DFT results

At the r2SCAN meta-GGA level, Mo (Im3̄m, no. 229) (under [110] uniaxial tensile stress) shows a true stress in tension at 15% strain of 33.0 GPa, a true stress in tension at 17.5% strain of 36.6 GPa and a true stress in tension at 20% strain of 39.3 GPa.
At the RPBE level, an ordered alloy formed by replacing 1 out of every 2 Ge atoms with Sn in Ge (Fd3̄m, no. 227) (F4̄3m GeSn cell, zero net charge, [111] tensile loading, transverse and shear stresses relaxed) shows a true stress in tension at 15% strain of 7.98 GPa, a true stress in tension at 17.5% strain of 8.15 GPa, a true stress in tension at 20% strain of 8.09 GPa and a true stress in tension at 22.5% strain of 7.15 GPa.
According to r2SCAN meta-GGA, C (Fd3̄m, no. 227) (relaxed [111] tensile loading at a fixed hydrostatic pressure of 4 GPa, with the pressurized crystal as the stress and strain reference) has a true stress in tension at 13.2% strain of 90.3 GPa, a true stress in tension at 13.8% strain of 89.7 GPa, a true stress in tension at 14.4% strain of 89.0 GPa and a true stress in tension at 15% strain of 82.9 GPa.
At the r2SCAN meta-GGA level, Mo1 Si2 (I4/mmm, no. 139) (structure type C11b, tensile axis [001], superposed hydrostatic tension held at 2 GPa, other stresses relaxed, hydrostatic state taken as zero stress and strain) shows a true stress in tension at 1% strain of 4.73 GPa, a true stress in tension at 2.5% strain of 11.1 GPa, a true stress in tension at 5% strain of 19.9 GPa and a true stress in tension at 7.5% strain of 26.4 GPa.
At the DFT (PBEsol) level, Hf1 O2 (P2₁/c, no. 14) (baddeleyite lattice, a < b < c, β = 100°, 1D strain perpendicular to the (010) planes, laterally clamped) shows a true stress in tension at 12% strain of 20.3 GPa.
According to r2SCAN meta-GGA, SiO2 (P3121) (α-quartz structure, in tension along [10-10], other stresses relaxed) has a true stress in tension at 1% strain of 0.79 GPa, a true stress in tension at 2.5% strain of 1.90 GPa, a true stress in tension at 5% strain of 3.76 GPa, a true stress in tension at 7.5% strain of 6.21 GPa, a true stress in tension at 8.8% strain of 7.98 GPa and a true stress in tension at 10% strain of 9.90 GPa.
At the r2SCAN meta-GGA level, C1 W1 (P6̄m2, no. 187) (WC-type crystal, [21̄1̄0] tensile test, cell otherwise free to relax) shows a true stress in tension at 15% strain of 59.3 GPa, a true stress in tension at 17.5% strain of 63.7 GPa, a true stress in tension at 20% strain of 66.9 GPa, a true stress in tension at 22.5% strain of 68.7 GPa, a true stress in tension at 25% strain of 68.8 GPa and a true stress in tension at 27.5% strain of 68.5 GPa.
According to RPBE, Si2 Ti1 (Fddd, no. 70) (C54, lattice parameters b < a < c, under purely uniaxial tensile stress in the [001] direction) (remark: past the first instability in r2SCAN) has a true stress in tension at 25% strain of 27.4 GPa.
According to r2SCAN meta-GGA, As1 B1 (F4̄3m, no. 216) (under [111] uniaxial tensile stress) has a true stress in tension at 1% strain of 3.34 GPa, a true stress in tension at 2.5% strain of 8.01 GPa, a true stress in tension at 5% strain of 14.9 GPa, a true stress in tension at 7.5% strain of 20.6 GPa, a true stress in tension at 10% strain of 24.8 GPa and a true stress in tension at 12.5% strain of 27.5 GPa.
At the RPBE level, Al3 Sc1 (Pm3̄m, no. 221) (L1_2 structure, uniaxial tension along [111], all other stress components relaxed) shows a true stress in tension at 1% strain of 1.60 GPa, a true stress in tension at 2.5% strain of 3.73 GPa, a true stress in tension at 5% strain of 6.65 GPa, a true stress in tension at 7.5% strain of 8.96 GPa, a true stress in tension at 10% strain of 10.8 GPa and a true stress in tension at 12.5% strain of 12.1 GPa.
According to DFT (PBEsol), Al1 Ni1 (Pm3̄m, no. 221) (under [100] uniaxial tensile stress) (remark: past the first instability in r2SCAN) has a true stress in tension at 55% strain of 42.1 GPa, a true stress in tension at 57.5% strain of 42.5 GPa, a true stress in tension at 60% strain of 42.5 GPa, a true stress in tension at 62.5% strain of 42.3 GPa, a true stress in tension at 65% strain of 41.8 GPa and a true stress in tension at 67.5% strain of 41.0 GPa.
At the DFT (PBEsol) level, Al2 Pt1 (Fm3̄m, no. 225) (fluorite lattice, pulled along [100], free to deform laterally and in shear) (remark: past the first instability in r2SCAN) shows a true stress in tension at 40% strain of 33.8 GPa, a true stress in tension at 42.5% strain of 35.2 GPa, a true stress in tension at 45% strain of 36.3 GPa, a true stress in tension at 47.5% strain of 37.2 GPa, a true stress in tension at 50% strain of 37.8 GPa and a true stress in tension at 52.5% strain of 38.1 GPa.
At the DFT (PBEsol) level, Ir (Fm3̄m, no. 225) (under uniaxial strain perpendicular to (111), in-plane lattice parameters fixed) (remark: past the first instability in r2SCAN) shows a true stress in tension at 9% strain of 45.3 GPa, a true stress in tension at 12% strain of 52.0 GPa, a true stress in tension at 15% strain of 55.0 GPa, a true stress in tension at 18% strain of 55.6 GPa, a true stress in tension at 21% strain of 54.9 GPa and a true stress in tension at 24% strain of 53.1 GPa.
At the DFT (PBEsol) level, C1 Si1 (P6₃mc, no. 186) (4H polytype, uniaxial strain perpendicular to (101̄0), fixed lateral lattice parameters) shows a true stress in tension at 18% strain of 51.4 GPa, a true stress in tension at 19.5% strain of 50.6 GPa and a true stress in tension at 21% strain of 47.5 GPa.
At the r2SCAN meta-GGA level, Al (Fm3̄m, no. 225) (under uniaxial strain perpendicular to (111), in-plane lattice parameters fixed) shows a true stress in tension at 1.2% strain of 1.77 GPa, a true stress in tension at 3% strain of 4.07 GPa, a true stress in tension at 6% strain of 7.09 GPa, a true stress in tension at 9% strain of 9.32 GPa, a true stress in tension at 12% strain of 10.9 GPa and a true stress in tension at 15% strain of 11.9 GPa.
At the DFT (PBEsol) level, GaP (F-43m) (in tension along [111], other stresses relaxed) shows a true stress in tension at 15% strain of 16.0 GPa, a true stress in tension at 16% strain of 16.1 GPa, a true stress in tension at 17.5% strain of 15.9 GPa and a true stress in tension at 20% strain of 14.6 GPa.
According to DFT (PBEsol), O2 Zr1 (P4₂/nmc, no. 137) (tetragonal structure, in tension along [001], other stresses relaxed) has a true stress in tension at 1% strain of 2.76 GPa and a true stress in tension at 2.5% strain of 6.41 GPa.
At the DFT (PBEsol) level, Si2 W1 (I4/mmm, no. 139) (C11b crystal, one-dimensional strain along the normal to (110), laterally clamped) (remark: past the first instability in r2SCAN) shows a true stress in tension at 30% strain of 41.5 GPa.
According to RPBE, Cu (Fm3̄m, no. 225) (constant hydrostatic P = −2 GPa, tension ∥ [111], other σij relaxed, σ and ε referenced to the state under P alone) has a true stress in tension at 1% strain of 1.61 GPa, a true stress in tension at 2.5% strain of 3.93 GPa, a true stress in tension at 5% strain of 7.36 GPa, a true stress in tension at 7.5% strain of 10.2 GPa and a true stress in tension at 10% strain of 12.5 GPa.
At the DFT (PBEsol) level, N1 Ti1 (Fm3̄m, no. 225) (constant hydrostatic P = −2 GPa, tension ∥ [111], other σij relaxed, σ and ε referenced to the state under P alone) (remark: past the first instability in r2SCAN) shows a true stress in tension at 30% strain of 95.6 GPa, a true stress in tension at 32.5% strain of 99.5 GPa, a true stress in tension at 35% strain of 102.5 GPa, a true stress in tension at 37.5% strain of 104.9 GPa, a true stress in tension at 40% strain of 106.4 GPa and a true stress in tension at 42.5% strain of 106.9 GPa.
At the RPBE level, O3 Sr1 Ti1 (Pm3̄m, no. 221) (cubic perovskite structure, in tension along [110], other stresses relaxed) (remark: in r2SCAN the structure is unstable, or nearly so, even before it's strained) shows a true stress in tension at 30% strain of 43.5 GPa, a true stress in tension at 32.5% strain of 44.6 GPa, a true stress in tension at 35% strain of 45.6 GPa, a true stress in tension at 37.5% strain of 45.9 GPa, a true stress in tension at 40% strain of 46.0 GPa and a true stress in tension at 42.5% strain of 45.9 GPa.
At the DFT (PBEsol) level, Ta (Im3̄m, no. 229) (under [221] uniaxial tensile stress) shows a true stress in tension at 15% strain of 17.8 GPa, a true stress in tension at 17.5% strain of 20.3 GPa and a true stress in tension at 20% strain of 22.5 GPa.
At the DFT (PBEsol) level, Ru (P6₃/mmc, no. 194) (under [0001] uniaxial tensile stress) (remark: past the first instability in r2SCAN) shows a true stress in tension at 22.5% strain of 53.6 GPa.
At the DFT (PBEsol) level, an ordered alloy formed by replacing 1 out of every 8 As atoms with S in As1 Ga1 (F4̄3m, no. 216) (F4̄3m Ga₈As₇S cell, zero net charge, [111] tensile loading, transverse and shear stresses relaxed) shows a true stress in tension at 12.8% strain of 9.47 GPa, a true stress in tension at 13.1% strain of 9.34 GPa, a true stress in tension at 13.4% strain of 9.25 GPa, a true stress in tension at 13.8% strain of 9.01 GPa and a true stress in tension at 15% strain of 8.79 GPa.
According to r2SCAN meta-GGA, an ordered alloy formed by replacing 1 out of every 6 Ga atoms with In in Ga1 N1 (P6₃mc, no. 186) (hexagonal wurtzite, P31m-symmetric Ga₅InN₆ cell with no net charge, stretched along [0001], free of lateral and shear stress) has a true stress in tension at 13.8% strain of 30.7 GPa and a true stress in tension at 15% strain of 28.2 GPa.
According to RPBE, TaN (Fm-3m) (in tension along [100], other stresses relaxed) (remark: in r2SCAN the structure is unstable, or nearly so, even before it's strained) has a true stress in tension at 12.5% strain of 22.3 GPa, a true stress in tension at 13.8% strain of 21.7 GPa and a true stress in tension at 15% strain of 21.3 GPa.
According to DFT (PBEsol), Rh (Fm3̄m, no. 225) (under [110] uniaxial tensile stress) has a true stress in tension at 1% strain of 4.38 GPa, a true stress in tension at 2.5% strain of 10.0 GPa, a true stress in tension at 5% strain of 17.1 GPa, a true stress in tension at 7.5% strain of 21.1 GPa, a true stress in tension at 8.8% strain of 22.0 GPa and a true stress in tension at 10% strain of 22.3 GPa.
According to r2SCAN meta-GGA, In (I4/mmm, no. 139) (body-centred tetragonal structure, in tension along [001], other stresses relaxed) (remark: in r2SCAN the structure is unstable, or nearly so, even before it's strained) has a true stress in tension at 1% strain of 0.12 GPa, a true stress in tension at 2.5% strain of 0.34 GPa, a true stress in tension at 5% strain of 0.75 GPa, a true stress in tension at 7.5% strain of 1.20 GPa, a true stress in tension at 10% strain of 1.68 GPa and a true stress in tension at 12.5% strain of 2.15 GPa.
At the r2SCAN meta-GGA level, an ordered alloy formed by replacing 1 out of every 16 Si atoms with In in Si (Fd3̄m, no. 227) (F4̄3m Si₁₅In cell, zero net charge, [111] tensile loading, transverse and shear stresses relaxed) shows a true stress in tension at 1% strain of 1.21 GPa, a true stress in tension at 2.5% strain of 3.13 GPa, a true stress in tension at 5% strain of 6.70 GPa, a true stress in tension at 7.5% strain of 10.2 GPa, a true stress in tension at 10% strain of 13.4 GPa and a true stress in tension at 12.5% strain of 16.0 GPa.
At the r2SCAN meta-GGA level, CdTe (F-43m) (in tension along [110], other stresses relaxed) shows a true stress in tension at 1% strain of 0.39 GPa, a true stress in tension at 2.5% strain of 0.96 GPa, a true stress in tension at 5% strain of 1.84 GPa, a true stress in tension at 7.5% strain of 2.61 GPa, a true stress in tension at 10% strain of 3.28 GPa and a true stress in tension at 12.5% strain of 3.85 GPa.
At the DFT (PBEsol) level, an ordered alloy formed by replacing 1 out of every 6 Al atoms with Sc in Al1 N1 (P6₃mc, no. 186) (hexagonal wurtzite, P31m-symmetric Al₅ScN₆ cell with no net charge, stretched along [0001], free of lateral and shear stress) shows a true stress in tension at 15% strain of 34.7 GPa, a true stress in tension at 16.8% strain of 35.5 GPa, a true stress in tension at 17.5% strain of 35.6 GPa, a true stress in tension at 18.1% strain of 35.3 GPa and a true stress in tension at 18.8% strain of 33.7 GPa.
According to RPBE, Co1 Si2 (Fm3̄m, no. 225) (fluorite phase, relaxed tensile test along [111], constant confining pressure of 8 GPa, σ and ε referenced to the hydrostatically compressed crystal) (remark: past the first instability in r2SCAN) has a true stress in tension at 25% strain of 33.6 GPa, a true stress in tension at 27.5% strain of 35.2 GPa, a true stress in tension at 30% strain of 35.8 GPa, a true stress in tension at 32.5% strain of 35.5 GPa and a true stress in tension at 35% strain of 34.1 GPa.